{"formula": "α-cristobalite SiO2(101) with 4.9 F atoms per nm²", "case": "ligand transfer F* + PCl3 → Cl* + PFCl2, which hands Cl to a top Si atom (originally bonded to 3 O and 1 F), 1.63 nm² cell", "xc": "r2SCAN+rVV10", "r(Cl-Si) at the TS, bond formed [Å]": 2.41, "r(P-F) at the TS, bond formed [Å]": 2.04, "phosphorus-chlorine distance in the transition-state geometry, for the bond that breaks [Å]": 2.59, "fluorine-silicon distance in the transition-state geometry, for the bond that breaks [Å]": 1.72, "lower bound on the magnitude of the transition-state imaginary frequency [cm⁻¹]": 109}
{"formula": "CN4Si2", "sg": "Aea2", "case": "Si-site Pd", "xc": "HSE06", "remark": "less sure for a partly filled d or f shell; a charge may not be stable; the carriers may be the host's own; the host's gap may be too narrow", "ε(3−/4−) − E_v [eV]": 5.76, "E_c − ε(3−/4−) [eV]": 0.03}
{"formula": "corundum (Al2O3)", "case": "Hf-Mg pair (Hf(Al)–Mg(Al)), charge -1, spin 1/2, about C3 symmetry, nucleus: Hf with 6 O at 2.05 to 2.14 Å, part of the defect and with the most spin", "xc": "r2SCAN on HSE06 geometries", "remark": "hardly checked against measurements for such a metal; the orbital term is left out, and may be large; the isotropic part lacks core polarization", "A_iso(¹⁷⁷Hf) [MHz]": 90.2, "¹⁷⁷Hf anisotropic hyperfine parameter b (A∥ = a + 2b) [MHz]": 14.1}
{"formula": "H/Ge(100)-(2×1) (1 ML, one H per dimer atom)", "case": "O atom (in HO3; bonded to O, and to Ge of the surface) of reacted O3 (turned into HO3 (with H from the slab, on Ge)), coverage 0.78 per nm²", "xc": "PBEsol ΔSCF on r2SCAN+rVV10 geometries", "remark": "other products may be lower; less sure, as electrons probably drifted into a level that the hole pulls down", "O 1s BE (vs. E_vac of the adsorbate-free surface, one-point calibration to experiment) [eV]": 536.54}
{"formula": "amorphous Ga-Zn-O with Ga:Zn = 2:1", "case": "O atom (neighbours Ga at 1.77 Å (which has 4 O), Ga at 1.85 Å (3 O), Zn at 2.20 Å (5 O); 3.14 Å from the defect) at an O vacancy (charge 0; the missing O was bonded to 2 Ga and 2 Zn; nearest metals Ga at 1.6 Å, Ga at 1.8 Å, Zn at 2.5 Å, Zn at 2.6 Å and Zn at 2.8 Å)", "xc": "r2SCAN ΔSCF", "remark": "not checked against measurements; a learned potential made the glass", "ΔBE(O 1s) relative to the O mean in the defect-free film [eV]": -1.00}
{"formula": "gas-phase dissociative ionization e⁻ + Hf(OMe)4(py) → Hf(OMe)3(py) + OCH3⁺ (rearranged) + 2 e⁻", "case": "py: pyridine", "xc": "B2GP-PLYP-D3(BJ)//ωB97X-D3(BJ)", "remark": "not checked against measurements", "thermochemical reaction threshold ΔE(0 K) [eV]": 11.68}
{"formula": "amorphous In-Ga-O with In:Ga = 1:1", "case": "In atom (bonded to 6 O; 3.88 Å from the defect) at interstitial H (charge -1; as H on metal; nearest metals Ga at 1.5 Å, In at 2.0 Å, In at 2.8 Å, Ga at 3.1 Å and In at 3.5 Å)", "xc": "r²SCAN", "remark": "such values missed their lab check, which had only other elements; a learned potential made the glass; usually not the lowest form at this charge", "nuclear quadrupole interaction constant C_Q(¹¹⁵In) [MHz]": 308, "electric-field-gradient (EFG) asymmetry η": 0.33}
{"formula": "P_Sc at the CSL interface between Al3Sc(111) and 3C-SiC(111) with Si termination of the 3C-SiC", "case": "one solute atom per 1.16 nm², matched at 4:13 surface cells, rotated by 13.9°, SiC strained by 4.1% and 4.1%", "xc": "r²SCAN", "remark": "not checked against measurements; an idealized interface, with no sites tried inside the SiC", "E_seg at the most stable segregation site, relative to a substitutional site in bulk Al3Sc (negative if bound) [eV]": -2.11}